First-principles data

LaRu2GeP in I4mm (+2% biaxial strain in the (001) plane) was studied in r²SCAN (remark: without LO-TO splitting), where its top optical phonon equals 330 cm⁻¹.
Within GGA-PBEsol, YTlS2 in R-3m (on the lattice of YTlSe2) (remark: without LO-TO splitting) is found to have a top optical phonon of 240 cm⁻¹.
Within PET-OMat-S (machine-learned potential), Cu2HfSe3 in P21/m (remark: without LO-TO splitting) is found to have a top optical phonon of 247 cm⁻¹.
Within r²SCAN, Heusler Co2FeSn in Fm-3m (remark: without LO-TO splitting) is found to have a top optical phonon of 233 cm⁻¹.
Na2Se in Fdd2 was studied in r²SCAN (remark: without LO-TO splitting), where its top optical phonon equals 220 cm⁻¹.
Within GGA-PBEsol, MgTaIr2 in Pmmm (remark: without LO-TO splitting) is found to have a top optical phonon of 353 cm⁻¹.
Within PET-MAD-S 1.6 (machine-learned potential), ordered In0.8Al0.2P in Imm2 (remark: without LO-TO splitting) is found to have a top optical phonon of 411 cm⁻¹.
AgPbF6 in P-1 (on the lattice of AgSnF6) was studied in HSE (remark: without LO-TO splitting), where its top optical phonon equals 546 cm⁻¹.
CsRb2Ir3O6 in Cm was studied in r²SCAN (remark: without LO-TO splitting), where its top optical phonon equals 579 cm⁻¹.
ordered Ga0.2In0.8As0.6P0.4 in R3m (at 3 GPa) was studied in GFN1-xTB (tight binding) (remark: without LO-TO splitting), where its top optical phonon equals 369 cm⁻¹.
Within GGA-PBEsol, LaPdSn2Si in I4mm (remark: without LO-TO splitting) is found to have a top optical phonon of 360 cm⁻¹.
Within GGA-PBEsol, Ca3Be2Cu2As4 in P-3m1 (remark: without LO-TO splitting) is found to have a top optical phonon of 461 cm⁻¹.
Within r²SCAN, TiVGe in I4/mmm (remark: without LO-TO splitting) is found to have a top optical phonon of 322 cm⁻¹.
ordered In0.8Ga0.2P0.6Sb0.4 in R3m (at 2 GPa) was studied in r²SCAN (remark: without LO-TO splitting), where its top optical phonon equals 334 cm⁻¹.
Within GGA-PBEsol, ordered Mg0.75Cd0.25Te0.25S0.75 in R3m (+1% uniaxial strain along [11-20]) (remark: without LO-TO splitting) is found to have a top optical phonon of 318 cm⁻¹.
Within MACE-MPA-0 (machine-learned potential), LaPtSbO6 in P312 (remark: without LO-TO splitting) is found to have a top optical phonon of 626 cm⁻¹.